Calculated properties

We ran r2SCAN+rVV10 on the band of the symmetric C-H stretch of CH2 bonded to C and Si (mixed with the symmetric C-H stretch of CH2 bonded to two C; one mode per cell) at the reacting site after the step Si-H* + Si(nPr)Cl3 → Si-Si(nPr)Cl2* + HCl on Si(100)-(2×1), with one H on each dimer atom (1.2 nm² cell) (remark: the product may have lower forms) and found that its vibrational frequency in the harmonic approximation is 2995 cm^-1, its anharmonic frequency (Morse estimate) is 2865 cm^-1 and its harmonic vibrational frequency upon H-to-D isotopic substitution is 2179 cm^-1.